At the PBEsol level, CaPbSSe [R3m] shows a formation energy of -1.31 eV atom⁻¹.
According to r2SCAN, ordered MgSe$_{0.4}$Te$_{0.6}$ [I-4m2] (under uniaxial strain of +1.6% in the [001] direction) has a static relative permittivity of 7.2.
According to PET-OMat-S+D3(BJ) (machine-learned potential), bismuthinite (Bi$_2$S$_3$) (+1.2% shear, axes [010] and [100]) (remark: without LO-TO splitting) has a highest optical phonon frequency at Γ of 296 cm-1.
At the B1WC level, wurtzite MgTe ((0001) plane strained biaxially by -1.5%) shows a calculated direct band gap of 3.391 eV, an E$_{strained}$ − E$_{unstrained}$ of 2.754 meV/atom and a mean in-plane stress (negative in compression) of -0.955 GPa. In the lab, unstrained MgTe (β, wurtzite, P63mc) shows a band gap of 3.49 eV (direct).
According to r2SCAN, BaPdInSi2 [I4mm] has an atomic volume of 22.5 Å3/atom.
According to vdW-DF-cx, Cs$_2$NbOF$_5$ [I4mm] has an atomic volume of 21.0 Å3/atom.
According to r2SCAN, TiCu$_3$S$_4$ [P-43m] has an a-axis lattice constant of 5.445 angstrom, a density of 3.773 g cm⁻³ and a nearest-neighbor distance averaged over all atoms of 2.290 angstrom.
According to PBEsol, ordered CdS$_{0.2}$Te$_{0.8}$ [Imm2] has a calculated band gap of 0.46 eV.